Calculated properties

HSE06 gives the (110) surface of Co<sub>2</sub>PtPd (P4/mmm) (7.5 Å thick film) a computed band gap of 0.00 eV.
HSEsol predicts that CdHg<sub>2</sub>SeO<sub>6</sub> (P-1) has a computed smallest direct gap of 2.662 eV.
HISS predicts that CoCrAs<sub>2</sub> (Pmn2<sub>1</sub>) has an electronic DOS in a window of about ±0.2 eV centered on the Fermi energy of 0.294 states/eV per atom, a degree of spin polarisation around E<sub>F</sub> of 25.96 % and a highest spin magnetic moment among all atomic sites of 2.960 Bohr magnetons.
r²SCAN predicts that an In-on-Ge substitution (In<sub>Ge</sub>) in CaB<sub>2</sub>GeO<sub>6</sub> (R-3) (on 1 of 4 sublattice sites) has a net spin magnetic moment per cell of 1 Bohr magnetons and a highest spin magnetic moment among all atomic sites of 0.068 Bohr magnetons.
PBEsol predicts that the (11-20) surface of AgAlSe<sub>2</sub> (silver aluminum selenide) (P3m1) (7.4 Å thick film) has an ionization energy of 5.72 eV.
HSE06 predicts that the (11-20) surface of KLi<sub>2</sub>AcBi<sub>2</sub> (P-3m1) (4.9 Å thick film) has a mean NN distance of 3.001 Å, a film thickness (nucleus to nucleus) of 4.524 Å and a minimum interatomic distance of 2.797 Å.
r²SCAN predicts that a Nb-on-Al substitution (Nb<sub>Al</sub>) in CsCl-type rhodium aluminide (on 1 of 16 sublattice sites) has a substitutional energy of 2.26 eV.
HSE06 gives CrCuAl (P4/nmm) an electronic DOS in a window of about ±0.2 eV centered on the Fermi energy of 0.272 states/eV per atom.
LDA gives Al substituting for Ge (site 1 of 2) in Ni2Ge (P-62m) (1 in 9) an electronic DOS in a window of about ±0.4 eV centered on the Fermi energy of 0.602 states/eV per atom.
PBEsol gives CaPtZn<sub>3</sub> (Cmcm) a lowest Γ-point phonon frequency excluding acoustic modes (imaginary reported as negative) of 45.48 cm-1.
r²SCAN predicts that Ca<sub>9</sub>Te<sub>2</sub>SeC<sub>9</sub> (P-62m) has a formation enthalpy of -0.72 eV per atom.
HSE06 predicts that the (101) surface of HfSb2 (I4/mcm) (9.0 Å film) has an electronic DOS in a window of about ±0.2 eV centered on the Fermi energy of 0.300 states/eV per atom.
HSE06 predicts that Lu8O8H3F5 (R3m) has a computed band gap of 5.75 eV.
HSE06 gives N substituting for O (site 2 of 2) in GeO2 (I-4) (1 in 24) a substitutional energy of 4.72 eV.
r2SCAN+SOC predicts that TiNb<sub>4</sub>WC<sub>4</sub> (P-1) has an electronic DOS in a window of about ±0.4 eV centered on the Fermi energy of 0.390 states/eV per atom.
r²SCAN gives Sc<sub>2</sub>Pd<sub>2</sub>Pb (P4/mbm) a crystallographic density D<sub>x</sub> of 8.655 g/cm³, a mean NN distance of 2.824 Å, a unit-cell parameter a of 7.676 Å, a lattice parameter c of 3.321 Å and an average distance d<sub>avg</sub> from Pb to the 14 nearest atoms of 3.228 Å.
PET-OMAD-S (machine-learned potential) predicts that Cd<sub>4</sub>GaP<sub>7</sub> (P1) (distant dopant pair) has a pairwise interaction energy ΔE<sub>int</sub> (positive = repulsive) of -0.158 eV.
BEEF-vdW gives a Cd-on-In substitution (Cd<sub>In</sub>) in Ti<sub>4</sub>InN (P2<sub>1</sub>/m) (on 1 of 4 sublattice sites) an electronic DOS in a window of about ±0.4 eV centered on the Fermi energy of 0.910 states/eV per atom.
r²SCAN predicts that the (001) surface of K<sub>2</sub>TiBr<sub>4</sub>I<sub>2</sub> (C2/m) (18.7 Å thick film) has an electron affinity (EA) of 4.75 eV.
OFR2 predicts that MoIr<sub>4</sub>Rh<sub>2</sub>Ga (P4/mmm) has a formation enthalpy of -0.31 eV per atom.
r2SCAN+rVV10 predicts that PdPtSn (P-62m) (remark: doubtful) has an electronic DOS in a window of about ±0.4 eV centered on the Fermi energy of 0.271 states/eV per atom.
HSE06 gives the (010) surface of PtNiCu<sub>3</sub> (Imm2) (3.5 Å thick film) (remark: doubtful: it includes the strain energy of another functional's geometry) an E<sub>surf</sub> of 1.35 J m⁻².
HSEsol gives a (11-20) thin film of SrCu (~8 Å thick, outermost Cu replaced by Ag) (remark: doubtful: this k-mesh is coarse for a metal) a work function of 3.00 eV.
r2SCAN-L gives a Pt-on-Au substitution (Pt<sub>Au</sub>) (site 1 of 3) in Sr<sub>2</sub>Au<sub>4</sub>InSi<sub>3</sub> (P-4m2) (12.5% Pt substitution) an electronic DOS in a window of about ±0.4 eV centered on the Fermi energy of 0.411 states/eV per atom.